## epsilon-NbN [P63/mmc]
LAK results
electronic density of states near the Fermi level (within about 0.2 eV): 0.604 states/eV per atom